First-principles data

Compound & Space group & Case & Functional & Work function [eV] \\
\hline
Rh₃Al & I4/mmm, #139 & (100) surface, 7.6 Å thick & GGA-PBEsol & 4.93 \\